DFT results

Compound & Space group & Method & Result \\
\hline
NpAc$_3$Rb$_3$S$_8$ & R$\bar{3}$m & hybrid DFT (HSE06) & calculated band gap 2.71 eV \\
TaMo6 & C2/m & DFT (r2SCAN) & width of hyperbolic range 0.00 eV; mean interband ε2 from 800 to 2500 nm 29 \\